1. orthorhombic V₂Pt₃ [Immm, #71]: r²SCAN longest distance from Pt to its first shell of neighbours 2.798 Å
2. orthorhombic TaPtSi [Pnma, #62], biaxially strained by +0.75% in the (001) plane: r²SCAN longest distance from Pt to its first shell of neighbours 2.516 Å, strain normal to the (001) plane -0.721 %
3. triclinic ordered PtS₁.₅Te₀.₅ [P-1, #2], at 2 gigapascals: PBEsol longest distance from Pt to its first shell of neighbours 2.628 Å, change in volume -5.640 %
4. orthorhombic Pt₅Zn₃ [Cmmm, #65], -2% strain applied along the [001] axis: r²SCAN longest distance from Pt to its first shell of neighbours 2.811 Å, mean transverse strain 0.805 %
5. orthorhombic Fe₂CoPt₃ [Cmmm, #65]: r²SCAN longest distance from Pt to its first shell of neighbours 2.716 Å
6. NbPt2S4Se2 [C2/m], at 3 GPa: r2SCAN+D3(BJ) longest distance from Pt to its first shell of neighbours 2.541 Å, change in volume -6.250 %
7. monoclinic Pt₂CuAl [P2/m, #10], -1% strain applied along the [001] axis: r²SCAN longest distance from Pt to its first shell of neighbours 2.886 Å, mean transverse strain 0.431 %
8. orthorhombic CoPt₂Cu₂Al [Fmm2, #42], at 3 gigapascals: PBEsol longest distance from Pt to its first shell of neighbours 2.905 Å, change in volume -1.598 %
9. orthorhombic Mo₂W₂PdPt₇ [Pmm2, #25], biaxially strained by -0.75% in the (001) plane: r²SCAN longest distance from Pt to its first shell of neighbours 2.832 Å, strain normal to the (001) plane 0.542 %
10. monoclinic Pt₅Cu₇ [Cm, #8], biaxially strained by +3% in the (001) plane: r²SCAN longest distance from Pt to its first shell of neighbours 2.797 Å, strain normal to the (001) plane -4.561 %
11. monoclinic Hf₂PtSe₃Te₃ [Cm, #8], +1.6% strain applied along the [100] axis: HSE06+D3 longest distance from Pt to its first shell of neighbours 2.706 Å, mean transverse strain -0.313 %
12. monoclinic La₂Au₂CuPt₃ [Cm, #8], biaxially strained by +2.4% in the (001) plane: r²SCAN longest distance from Pt to its first shell of neighbours 3.241 Å, strain normal to the (001) plane -2.778 %
13. monoclinic Ca₂PtRhSi₂ [P2₁/m, #11], biaxially strained by -1.5% in the (001) plane: r²SCAN longest distance from Pt to its first shell of neighbours 3.159 Å, strain normal to the (001) plane 1.088 %
14. C4H16Cl6N2Pt [Immm]: r2SCAN+D3(BJ) longest distance from Pt to its first shell of neighbours 2.341 Å
15. monoclinic ordered Cs₀.₅Rb₀.₅KPtTe₂ [C2, #5], biaxially strained by -0.5% in the (010) plane: HSE06 longest distance from Pt to its first shell of neighbours 2.651 Å, strain normal to the (010) plane 0.258 %
16. orthorhombic V₃PtB₄ [Pmmm, #47], biaxially strained by +3% in the (001) plane: r²SCAN longest distance from Pt to its first shell of neighbours 2.222 Å, strain normal to the (001) plane -2.243 %
17. monoclinic SnPt₃S₃Se₅ [Pm, #6], biaxially strained by -1% in the (001) plane: r2SCAN+D3(BJ) longest distance from Pt to its first shell of neighbours 2.515 Å, strain normal to the (001) plane 1.737 %
18. orthorhombic NbPt₃ [Pmmn, #59], biaxially strained by +1% in the (100) plane: r²SCAN longest distance from Pt to its first shell of neighbours 2.879 Å, strain normal to the (100) plane -0.852 %
19. B19 VPt [Pmma, #51]: r²SCAN longest distance from Pt to its first shell of neighbours 2.788 Å
20. orthorhombic MnFe₃PtNi [Pmm2, #25], at 7.5 gigapascals: PBEsol (remark: doubtful) longest distance from Pt to its first shell of neighbours 2.583 Å, change in volume -3.395 %
21. orthorhombic VPtGa [Cmcm, #63], -4.5% strain applied along the [010] axis: PBEsol longest distance from Pt to its first shell of neighbours 2.838 Å, mean transverse strain 1.596 %
22. orthorhombic W₆CoPtNi₄ [Amm2, #38], biaxially strained by -4.5% in the (100) plane: r²SCAN longest distance from Pt to its first shell of neighbours 2.755 Å, strain normal to the (100) plane 3.601 %
23. Pt3TeSe3S2 [Cm], -1.5% biaxial strain in the (010) plane: PBEsol longest distance from Pt to its first shell of neighbours 2.625 Å, strain normal to the (010) plane 0.770 %
24. orthorhombic PtPdGe₂ [Pmn2₁, #31], biaxially strained by -0.75% in the (001) plane: r²SCAN longest distance from Pt to its first shell of neighbours 3.011 Å, strain normal to the (001) plane 0.799 %